Computed values

Formula, Space group, Case, Method, Remark, Result
VRh2Pt, Ama2, "neutral Rh vacancy (next to 4 Pt, 4 Rh and 4 V), 32-atom cell", HSE06, -, "near-Fermi-level density of states (DOS, window half-width ≈ 0.4 eV) 0.557 states/eV per atom"
MgLa2Co2 (101) surface, P4/mbm, 8.7 Å film, PBEsol, -, "near-Fermi-level density of states (DOS, window half-width ≈ 0.2 eV) 0.859 states/eV per atom"
SrPb2Te3, P-3m1, -, PBEsol, doubtful, average high-frequency dielectric constant 13.89; directionally averaged long-wavelength refractive index 3.727
Si4C, Imm2, -, GFN1-xTB (tight binding), -, "near-Fermi-level density of states (DOS, window half-width ≈ 0.4 eV) 0.067 states/eV per atom"